Simulation summary

the gas-phase ligand exchange Pt(MeCp)(CH3)3 + Zn(C2H5)2 → Pt(C2H5)(MeCp)(CH3)2 + Zn(C2H5)(CH3) by transition-state theory with Eckart tunneling on r2SCAN-D4//ωB97X-D3(BJ) (remark: not checked against measurements; a far lower saddle may exist; another path may be far faster) => log₁₀[k_∞(100 °C)/(cm³ molec⁻¹ s⁻¹)] -38.5, log₁₀[k_∞(200 °C)/(cm³ molec⁻¹ s⁻¹)] -34.0, log₁₀[k_∞(300 °C)/(cm³ molec⁻¹ s⁻¹)] -31.0, log₁₀[k_∞(400 °C)/(cm³ molec⁻¹ s⁻¹)] -28.8
gas-phase ligand-exchange reaction MoF₆ + AlCl₃ → MoClF₅ + AlCl₂F by transition-state theory with Eckart tunneling on PW6B95-D3(BJ)//ωB97X-D3(BJ) (ωB97X-V for some structures) (remark: not checked against measurements; overstated, as the saddle lies below the reactants) => log₁₀[k_∞(100 °C)/(cm³ molec⁻¹ s⁻¹)] -13.5, log₁₀[k_∞(200 °C)/(cm³ molec⁻¹ s⁻¹)] -13.6, log₁₀[k_∞(300 °C)/(cm³ molec⁻¹ s⁻¹)] -13.7, log₁₀[k_∞(400 °C)/(cm³ molec⁻¹ s⁻¹)] -13.8
addition reaction MoO₂Br₂ + NH₃ → MoO(NH₂)(OH)Br₂ in the gas phase by transition-state theory with Eckart tunneling on CCSD(T)//ωB97X-D3(BJ) (remark: not checked against measurements; may be far slower at low pressure; its basis overbinds saddles with such heavy atoms, so the barrier is probably too low) => log₁₀[k_∞(100 °C)/(cm³ molec⁻¹ s⁻¹)] -28.5, log₁₀[k_∞(200 °C)/(cm³ molec⁻¹ s⁻¹)] -25.4, log₁₀[k_∞(300 °C)/(cm³ molec⁻¹ s⁻¹)] -23.3, log₁₀[k_∞(400 °C)/(cm³ molec⁻¹ s⁻¹)] -21.8
gas-phase ligand-exchange reaction CuCl + SiH₂Cl₂ → CuH + SiHCl₃ by transition-state theory with Eckart tunneling on ωB97M-V//ωB97X-D3(BJ) (remark: not checked against measurements) => log₁₀[k_∞(100 °C)/(cm³ molec⁻¹ s⁻¹)] -18.0, log₁₀[k_∞(200 °C)/(cm³ molec⁻¹ s⁻¹)] -17.0, log₁₀[k_∞(300 °C)/(cm³ molec⁻¹ s⁻¹)] -16.3, log₁₀[k_∞(400 °C)/(cm³ molec⁻¹ s⁻¹)] -15.8
homogeneous gas-phase silylation step ZnCl₂ + SiH₂Cl₂ → Zn(SiHCl₂)Cl + HCl by transition-state theory with Eckart tunneling on PW6B95-D3(BJ)//ωB97X-D3(BJ) (remark: not checked against measurements) => log₁₀[k_∞(100 °C)/(cm³ molec⁻¹ s⁻¹)] -35.6, log₁₀[k_∞(200 °C)/(cm³ molec⁻¹ s⁻¹)] -30.9, log₁₀[k_∞(300 °C)/(cm³ molec⁻¹ s⁻¹)] -27.7, log₁₀[k_∞(400 °C)/(cm³ molec⁻¹ s⁻¹)] -25.5
the gas-phase reaction Hf(CH3O)(MeCp)2(CH3) + HOSiH2OSiH2OH → Hf(OSiH2OSiH2OH)(CH3O)(MeCp)2 + CH4, second reactant: a molecular model of a pair of neighbouring silanols; surface modeled: silica by transition-state theory with Eckart tunneling on PBE0-D3(BJ)//ωB97X-D3(BJ) (remark: not checked against measurements; a proton relay through the neighboring OH wasn't searched, and can be far lower) => log₁₀[k_∞(100 °C)/(cm³ molec⁻¹ s⁻¹)] -19.1, log₁₀[k_∞(200 °C)/(cm³ molec⁻¹ s⁻¹)] -19.0, log₁₀[k_∞(300 °C)/(cm³ molec⁻¹ s⁻¹)] -18.9, log₁₀[k_∞(400 °C)/(cm³ molec⁻¹ s⁻¹)] -18.7
vapor-phase oxidative addition (OA) step Ir(CH₂CHCH₂)(CO)₃ + H₂O → IrH(CH₂CHCH₂)(OH)(CO)₃ by transition-state theory with Eckart tunneling on PBE0-D3(BJ)//ωB97X-D3(BJ) (remark: the same calculation in ωB97M-V missed its lab check on rates; may be far slower at low pressure) => log₁₀[k_∞(100 °C)/(cm³ molec⁻¹ s⁻¹)] -39.3, log₁₀[k_∞(200 °C)/(cm³ molec⁻¹ s⁻¹)] -33.9, log₁₀[k_∞(300 °C)/(cm³ molec⁻¹ s⁻¹)] -30.2, log₁₀[k_∞(400 °C)/(cm³ molec⁻¹ s⁻¹)] -27.7
gas-phase reaction CH3C(O)OH + cyclo[OSiH2OSiH2OSiH2] → CH3C(O)OSiH2OSiH2OSiH2OH, second reactant: a molecular model of a siloxane ring of three Si; surface modeled: silica by transition-state theory with Eckart tunneling on ωB97M-V//ωB97X-D3(BJ) (remark: not checked against measurements) => log₁₀[k_∞(100 °C)/(cm³ molec⁻¹ s⁻¹)] -22.6, log₁₀[k_∞(200 °C)/(cm³ molec⁻¹ s⁻¹)] -21.0, log₁₀[k_∞(300 °C)/(cm³ molec⁻¹ s⁻¹)] -19.9, log₁₀[k_∞(400 °C)/(cm³ molec⁻¹ s⁻¹)] -19.1
the gas-phase reaction Hf(CH3O)(MeCp)2(CH3) + SiH3OH → Hf(OSiH3)(CH3O)(MeCp)2 + CH4, second reactant: a molecular model of a lone silanol, in its smallest model; surface modeled: silica by transition-state theory with Eckart tunneling on PBE0-D3(BJ)//ωB97X-D3(BJ) (remark: not checked against measurements) => log₁₀[k_∞(100 °C)/(cm³ molec⁻¹ s⁻¹)] -20.0, log₁₀[k_∞(200 °C)/(cm³ molec⁻¹ s⁻¹)] -19.4, log₁₀[k_∞(300 °C)/(cm³ molec⁻¹ s⁻¹)] -18.9, log₁₀[k_∞(400 °C)/(cm³ molec⁻¹ s⁻¹)] -18.5
gas-phase oxidative addition Rh(C2H4)Cp + NH3 → RhH(C2H4)(NH2)Cp by transition-state theory with Eckart tunneling on PW6B95-D3(BJ)//ωB97X-D3(BJ) (remark: the same calculation in ωB97M-V missed its lab check on rates; may be far slower at low pressure) => log₁₀[k_∞(100 °C)/(cm³ molec⁻¹ s⁻¹)] -19.0, log₁₀[k_∞(200 °C)/(cm³ molec⁻¹ s⁻¹)] -17.9, log₁₀[k_∞(300 °C)/(cm³ molec⁻¹ s⁻¹)] -17.1, log₁₀[k_∞(400 °C)/(cm³ molec⁻¹ s⁻¹)] -16.5
reaction of Rh(CH₂CHCH₂)(CO)₂ with HI to form RhI(CO)₂ and CH₃CHCH₂ in the gas phase by transition-state theory with Eckart tunneling on PBE0-D3(BJ)//ωB97X-D3(BJ) (remark: the same calculation in ωB97M-V missed its lab check on rates) => log₁₀[k_∞(100 °C)/(cm³ molec⁻¹ s⁻¹)] -16.3, log₁₀[k_∞(200 °C)/(cm³ molec⁻¹ s⁻¹)] -15.8, log₁₀[k_∞(300 °C)/(cm³ molec⁻¹ s⁻¹)] -15.5, log₁₀[k_∞(400 °C)/(cm³ molec⁻¹ s⁻¹)] -15.2
gas-phase reaction MoOF4 + SiH(NH2)3 → MoH(O)F3 + SiF(NH2)3, second reactant: a molecular model of a hydride on nitride; surface modeled: silicon nitride by transition-state theory with Eckart tunneling on PBE0-D3(BJ)//ωB97X-D3(BJ) (remark: not checked against measurements; another of the model's groups binds in the highest saddle, which may lie too low) => log₁₀[k_∞(100 °C)/(cm³ molec⁻¹ s⁻¹)] -19.1, log₁₀[k_∞(200 °C)/(cm³ molec⁻¹ s⁻¹)] -18.6, log₁₀[k_∞(300 °C)/(cm³ molec⁻¹ s⁻¹)] -18.2, log₁₀[k_∞(400 °C)/(cm³ molec⁻¹ s⁻¹)] -17.9